Simulation summary

Within HSE06 (partly with r2SCAN force constants) + T-matrix, C-site Pd in 4H-SiC (polytype: 4H, site: C (hexagonal), charge: +2 e) (remark: not checked against measurements; the defect's scattering is probably a little low; a charged defect's resonance can depend on the cell's size; from a small supercell, whose images affect the defect strongly) is found to have a lowest resonant phonon-scattering frequency (sharp or broad, from the scattering phase shifts) of 1.7 THz.